First-principles data

At the HSE06-D3(BJ)//r2SCAN+rVV10 with a ωB97M-V cluster correction level, the etch step (*Si)(*SiH)SiF2 + HF(g) → (*SiH)SiF3 + *SiH (HF breaking the Si-Si back bond; once the site has reacted with 1 HF) on Si(110):H (1 H per top Si) (1.25 nm² surface cell) (remark: not checked against measurements) shows an adsorption energy before reaction (negative if bound) of -0.24 eV and a reaction energy (from the separated reactants to the product) of -2.03 eV. According to HSE06-D3(BJ)//r2SCAN+rVV10, the reaction Hf-O-H* + SiMe3(NMe2) → Hf-O-SiMe3* + HNMe2 (next cycle's ligand exchange; following O-H* + HfCl4 → O-HfCl3* + HCl and then O-HfCl3* + H2O → O-HfCl2(OH)* + HCl and then O-HfCl2(OH)* + H2O → O-HfCl(OH)2* + HCl and then O-HfCl(OH)2* + H2O → O-Hf(OH)3* + HCl; the grafted Hf is bonded to one O and one OH of the surface) on α-cristobalite SiO2(101) with 4.9 single silanols per nm² (1.63 nm² cell) (remark: not checked against measurements) has an adsorption energy before reaction (negative if bound) of -0.88 eV, a reaction energy (from the separated reactants to the separated products) of -1.11 eV, a reaction energy (from the separated reactants to the adsorbed products, before desorption) of -1.37 eV and a desorption energy of the gaseous product of 0.26 eV.